F_O in a-InGaZnO4 (cooling rate 3 K/ps) (mean over sites) was studied in r2SCAN meta-GGA (remark: a learned potential made the glass; not checked against measurements; some of the neutral vacancies are shallow in r2SCAN, and may ionise in a larger cell), where its Fermi level, counted upwards from the conduction band minimum, at which the ion takes two electrons and parts into a neutral O vacancy and a distant ion (charge +1) equals 0.81 eV.
Within HISS, Cl_O in amorphous In-Ga-Zn-O (In:Ga:Zn = 3:2:1) (at an O site originally bonded to Ga at 1.89 Å, Zn at 1.94 Å, In at 2.18 Å, In at 2.49 Å) (remark: a learned potential made the glass; not checked against measurements; one site in one model; includes a lasting rearrangement of the glass) is found to have a Fermi level, counted upwards from the conduction band minimum, at which the ion takes two electrons and parts into a neutral O vacancy and a distant ion (charge +1) of 0.43 eV.